{"formula": "PtAl₂", "sg": "Fm3̄m, #225", "case": "one H atom captured by the Pt monovacancy, H coordinated by 2 Al", "xc": "r2SCAN+rVV10 on rescaled r2SCAN geometries", "remark": "not checked against measurements", "binding energy of interstitial H to the vacancy (positive if they attract, without zero-point energy) [eV]": 0.63, "binding energy of interstitial H to the vacancy (positive if they attract, with zero-point energy from r2SCAN) [eV]": 0.63}
{"formula": "V₂AlC", "sg": "P6₃/mmc, #194", "case": "one H atom captured by the V monovacancy, H coordinated by 3 V, one Al displaced from its lattice site onto the V sublattice", "xc": "PBEsol on rescaled r2SCAN geometries", "remark": "not checked against measurements", "binding energy of interstitial H to the vacancy (positive if they attract, without zero-point energy) [eV]": 0.75, "binding energy of interstitial H to the vacancy (positive if they attract, with zero-point energy from r2SCAN) [eV]": 0.73}
{"formula": "V2N", "sg": "P-31m", "case": "H trapped at a vacancy of V, H next to 5 V and 2 N", "xc": "PBEsol on rescaled r2SCAN geometries", "remark": "not checked against measurements", "binding energy of interstitial H to the vacancy (positive if they attract, without zero-point energy) [eV]": 0.16, "binding energy of interstitial H to the vacancy (positive if they attract, with zero-point energy from r2SCAN) [eV]": 0.14}
{"formula": "WN", "sg": "Pm3̄m, #221", "case": "one H atom captured by the N monovacancy, H coordinated by 4 W", "xc": "RPBE on rescaled r2SCAN geometries", "remark": "not checked against measurements", "binding energy of interstitial H to the vacancy (positive if they attract, without zero-point energy) [eV]": 1.04, "binding energy of interstitial H to the vacancy (positive if they attract, with zero-point energy from r2SCAN) [eV]": 1.02}
{"formula": "TiAlN₂", "sg": "I4₁/amd, #141", "case": "one H atom captured by the Al monovacancy, H-N coordination number 1, one Ti leaves its site to form the antisite Ti_Al", "xc": "r2SCAN meta-GGA", "remark": "not checked against measurements; the lone vacancy reconstructs, with one Ti atom moved from its own site to a site of Al", "binding energy of interstitial H to the vacancy (positive if they attract, without zero-point energy) [eV]": 2.15, "binding energy of interstitial H to the vacancy (positive if they attract, with zero-point energy) [eV]": 2.13}
{"formula": "IrAl", "sg": "Pm3̄m, #221", "case": "one H atom captured by the Ir monovacancy, H coordinated by 1 Ir and 4 Al", "xc": "PBEsol on rescaled r2SCAN geometries", "remark": "not checked against measurements; the real crystal is probably full of vacancies, unlike this ideal one", "binding energy of interstitial H to the vacancy (positive if they attract, without zero-point energy) [eV]": 0.87, "binding energy of interstitial H to the vacancy (positive if they attract, with zero-point energy from r2SCAN) [eV]": 0.85}
{"formula": "RuAl", "sg": "Pm3̄m, #221", "case": "one H atom captured by the Ru monovacancy, H coordinated by 1 Ru", "xc": "PBEsol on rescaled r2SCAN geometries", "remark": "not checked against measurements", "binding energy of interstitial H to the vacancy (positive if they attract, without zero-point energy) [eV]": 0.54, "binding energy of interstitial H to the vacancy (positive if they attract, with zero-point energy from r2SCAN) [eV]": 0.60}
{"formula": "MoC", "sg": "P6̄m2, #187", "case": "one H atom captured by the Mo monovacancy, H coordinated by 1 C", "xc": "r2SCAN+rVV10 on rescaled r2SCAN geometries", "remark": "not checked against measurements", "binding energy of interstitial H to the vacancy (positive if they attract, without zero-point energy) [eV]": 0.94, "binding energy of interstitial H to the vacancy (positive if they attract, with zero-point energy from r2SCAN) [eV]": 0.96}
{"formula": "RhAl", "sg": "Pm3̄m, #221", "case": "one H atom captured by the Rh monovacancy, H coordinated by 1 Rh and 4 Al", "xc": "r2SCAN meta-GGA", "remark": "not checked against measurements", "binding energy of interstitial H to the vacancy (positive if they attract, without zero-point energy) [eV]": 0.87, "binding energy of interstitial H to the vacancy (positive if they attract, with zero-point energy) [eV]": 0.85}
{"formula": "Mo3Si", "sg": "Pm-3n", "case": "H trapped at a vacancy of Mo, H next to 3 Mo and 1 Si", "xc": "r2SCAN+rVV10 on rescaled r2SCAN geometries", "remark": "not checked against measurements", "binding energy of interstitial H to the vacancy (positive if they attract, without zero-point energy) [eV]": 1.06, "binding energy of interstitial H to the vacancy (positive if they attract, with zero-point energy from r2SCAN) [eV]": 1.12}
{"formula": "TiAl₃", "sg": "I4/mmm, #139", "case": "one H atom captured by the Al monovacancy, symmetry-distinct Al site of lowest energy, 2 H–Ti and 2 H–Al contacts", "xc": "RPBE on rescaled r2SCAN geometries", "remark": "not checked against measurements", "binding energy of interstitial H to the vacancy (positive if they attract, without zero-point energy) [eV]": 0.47, "binding energy of interstitial H to the vacancy (positive if they attract, with zero-point energy from r2SCAN) [eV]": 0.50}
{"formula": "Pd₂Si", "sg": "P6̄2m, #189", "case": "one H atom captured by the Si monovacancy, most stable of the nonequivalent Si vacancy sites, H neighboring 3 Pd", "xc": "PBEsol on rescaled r2SCAN geometries", "remark": "not checked against measurements", "binding energy of interstitial H to the vacancy (positive if they attract, without zero-point energy) [eV]": 0.75, "binding energy of interstitial H to the vacancy (positive if they attract, with zero-point energy from r2SCAN) [eV]": 0.74}
{"formula": "Ti", "sg": "P6₃/mmc, #194", "case": "H bound to a monovacancy, H coordinated by 5 Ti", "xc": "PBEsol on rescaled r2SCAN geometries", "binding energy of interstitial H to the vacancy (positive if they attract, without zero-point energy) [eV]": 0.23, "binding energy of interstitial H to the vacancy (positive if they attract, with zero-point energy from r2SCAN) [eV]": 0.22}
{"formula": "Ir", "sg": "Fm3̄m, #225", "case": "H bound to a monovacancy, H coordinated by 3 Ir", "xc": "r2SCAN+rVV10 on rescaled r2SCAN geometries", "binding energy of interstitial H to the vacancy (positive if they attract, without zero-point energy) [eV]": 1.01, "binding energy of interstitial H to the vacancy (positive if they attract, with zero-point energy from r2SCAN) [eV]": 0.92}
{"formula": "TaN", "sg": "P6̄m2, #187", "case": "one H atom captured by the N monovacancy, H coordinated by 6 Ta and 2 N", "xc": "r2SCAN+rVV10 on rescaled r2SCAN geometries", "remark": "not checked against measurements", "binding energy of interstitial H to the vacancy (positive if they attract, without zero-point energy) [eV]": 0.48, "binding energy of interstitial H to the vacancy (positive if they attract, with zero-point energy from r2SCAN) [eV]": 0.68}
{"formula": "Ni", "sg": "Fm-3m", "case": "H trapped at a vacancy, ferromagnetic, H next to 5 Ni", "xc": "RPBE", "binding energy of interstitial H to the vacancy (positive if they attract, without zero-point energy) [eV]": 0.24, "binding energy of interstitial H to the vacancy (positive if they attract, with zero-point energy) [eV]": 0.25}
{"formula": "Ta₂AlC", "sg": "P6₃/mmc, #194", "case": "one H atom captured by the Al monovacancy, H coordinated by 3 Ta", "xc": "r2SCAN meta-GGA", "remark": "not checked against measurements", "binding energy of interstitial H to the vacancy (positive if they attract, without zero-point energy) [eV]": 1.23, "binding energy of interstitial H to the vacancy (positive if they attract, with zero-point energy) [eV]": 1.18}
{"formula": "ScAl", "sg": "Pm3̄m, #221", "case": "one H atom captured by the Al monovacancy, H coordinated by 1 Al and 4 Sc", "xc": "PBEsol on rescaled r2SCAN geometries", "remark": "not checked against measurements", "binding energy of interstitial H to the vacancy (positive if they attract, without zero-point energy) [eV]": 0.61, "binding energy of interstitial H to the vacancy (positive if they attract, with zero-point energy from r2SCAN) [eV]": 0.59}
{"formula": "TiAl", "sg": "P4/mmm, #123", "case": "one H atom captured by the Ti monovacancy, H coordinated by 3 Ti and 2 Al", "xc": "PBEsol on rescaled r2SCAN geometries", "remark": "not checked against measurements; run without spin, though r2SCAN would give the crystal moments", "binding energy of interstitial H to the vacancy (positive if they attract, without zero-point energy) [eV]": 0.20, "binding energy of interstitial H to the vacancy (positive if they attract, with zero-point energy from r2SCAN) [eV]": 0.20}
{"formula": "Nb", "sg": "Im-3m", "case": "H trapped at a vacancy, H next to 5 Nb", "xc": "r2SCAN+rVV10 on rescaled r2SCAN geometries", "binding energy of interstitial H to the vacancy (positive if they attract, without zero-point energy) [eV]": 0.34, "binding energy of interstitial H to the vacancy (positive if they attract, with zero-point energy from r2SCAN) [eV]": 0.42}
{"formula": "Ni₃Al", "sg": "Pm3̄m, #221", "case": "one H atom captured by the Ni monovacancy, H coordinated by 5 Ni", "xc": "RPBE on rescaled r2SCAN geometries", "remark": "not checked against measurements; run without spin, though r2SCAN would give the crystal moments", "binding energy of interstitial H to the vacancy (positive if they attract, without zero-point energy) [eV]": 0.21, "binding energy of interstitial H to the vacancy (positive if they attract, with zero-point energy from r2SCAN) [eV]": 0.21}
{"formula": "Ti₂CN", "sg": "I4₁/amd, #141", "case": "one H atom captured by the C monovacancy, H-Ti coordination number 6, one N leaves its site to form the antisite N_C", "xc": "RPBE on rescaled r2SCAN geometries", "remark": "not checked against measurements; the lone vacancy reconstructs, with one N atom moved from its own site to a site of C", "binding energy of interstitial H to the vacancy (positive if they attract, without zero-point energy) [eV]": 1.99, "binding energy of interstitial H to the vacancy (positive if they attract, with zero-point energy from r2SCAN) [eV]": 2.15}
{"formula": "RuO₂", "sg": "P4₂/mnm, #136", "case": "one H atom captured by the O monovacancy, H coordinated by 3 Ru and 1 O", "xc": "PBEsol on rescaled r2SCAN geometries", "remark": "not checked against measurements; run without spin, though r2SCAN would give the crystal moments", "binding energy of interstitial H to the vacancy (positive if they attract, without zero-point energy) [eV]": 1.20, "binding energy of interstitial H to the vacancy (positive if they attract, with zero-point energy from r2SCAN) [eV]": 1.34}
{"formula": "RhSi", "sg": "Pnma, #62", "case": "one H atom captured by the Rh monovacancy, H coordinated by 1 Rh and 1 Si", "xc": "r2SCAN meta-GGA", "remark": "not checked against measurements", "binding energy of interstitial H to the vacancy (positive if they attract, without zero-point energy) [eV]": 0.54, "binding energy of interstitial H to the vacancy (positive if they attract, with zero-point energy) [eV]": 0.50}
{"formula": "MoP", "sg": "P-6m2", "case": "H trapped at a vacancy of Mo, H next to 2 Mo", "xc": "r2SCAN+rVV10 on rescaled r2SCAN geometries", "remark": "not checked against measurements", "binding energy of interstitial H to the vacancy (positive if they attract, without zero-point energy) [eV]": 0.50, "binding energy of interstitial H to the vacancy (positive if they attract, with zero-point energy from r2SCAN) [eV]": 0.52}
{"formula": "NbC", "sg": "Fm3̄m, #225", "case": "one H atom captured by the C monovacancy, H coordinated by 6 Nb", "xc": "PBEsol on rescaled r2SCAN geometries", "remark": "not checked against measurements", "binding energy of interstitial H to the vacancy (positive if they attract, without zero-point energy) [eV]": 2.16, "binding energy of interstitial H to the vacancy (positive if they attract, with zero-point energy from r2SCAN) [eV]": 2.33}
{"formula": "TiC", "sg": "Fm3̄m, #225", "case": "one H atom captured by the Ti monovacancy, 5 Ti neighboring H, with off-lattice displacement of host C", "xc": "PBEsol on rescaled r2SCAN geometries", "remark": "not checked against measurements; the lone vacancy reconstructs, with host C displaced off the lattice sites", "binding energy of interstitial H to the vacancy (positive if they attract, without zero-point energy) [eV]": 1.69, "binding energy of interstitial H to the vacancy (positive if they attract, with zero-point energy from r2SCAN) [eV]": 1.83}
{"formula": "VC", "sg": "Fm3̄m, #225", "case": "one H atom captured by the C monovacancy, H coordinated by 6 V", "xc": "r2SCAN+rVV10 on rescaled r2SCAN geometries", "remark": "not checked against measurements; run without spin, though r2SCAN would give the crystal moments", "binding energy of interstitial H to the vacancy (positive if they attract, without zero-point energy) [eV]": 1.84, "binding energy of interstitial H to the vacancy (positive if they attract, with zero-point energy from r2SCAN) [eV]": 1.98}
{"formula": "Mo", "sg": "Im3̄m, #229", "case": "H bound to a monovacancy, H coordinated by 5 Mo", "xc": "r2SCAN+rVV10 on rescaled r2SCAN geometries", "binding energy of interstitial H to the vacancy (positive if they attract, without zero-point energy) [eV]": 1.07, "binding energy of interstitial H to the vacancy (positive if they attract, with zero-point energy from r2SCAN) [eV]": 1.20}
{"formula": "RuSi", "sg": "Pm3̄m, #221", "case": "one H atom captured by the Si monovacancy, H coordinated by 2 Ru and 2 Si", "xc": "RPBE on rescaled r2SCAN geometries", "remark": "not checked against measurements", "binding energy of interstitial H to the vacancy (positive if they attract, without zero-point energy) [eV]": 1.12, "binding energy of interstitial H to the vacancy (positive if they attract, with zero-point energy from r2SCAN) [eV]": 1.17}
{"formula": "ZrSi2", "sg": "Cmcm", "case": "H trapped at a vacancy of Si, the lowest of the inequivalent Si sites, H next to 2 Zr and 2 Si", "xc": "r2SCAN meta-GGA", "remark": "not checked against measurements", "binding energy of interstitial H to the vacancy (positive if they attract, without zero-point energy) [eV]": 0.96, "binding energy of interstitial H to the vacancy (positive if they attract, with zero-point energy) [eV]": 1.00}